crystal	symmetry	system	method	remark	result
Ga2Al3BN6	#146	neutral Al vacancy, 48-atom supercell	optB88-vdW	-	M_tot per cell 3 μ_B; largest single-site spin moment (m_max) 0.494 μ_B
Hf4Cr3C2N5	#160	S substituting for N (site 1 of 5), 6.67% S substitution	hybrid DFT (HSE06)	doubtful: the cells may differ in a second way, such as a distortion that only some of them made, so their differences needn't come from the stated change	M_tot per cell 24.65 μ_B; largest single-site spin moment (m_max) 2.749 μ_B
Bi2S3O12	#15	Ti substituting for Bi, 1 out of 4	BEEF-vdW	-	M_tot per cell 0.999 μ_B
cubic BaSnO3	Pm-3m	B substituting for Sn, 1 in 8	DFT (r2SCAN)	-	M_tot per cell 1 μ_B; largest single-site spin moment (m_max) 0.219 μ_B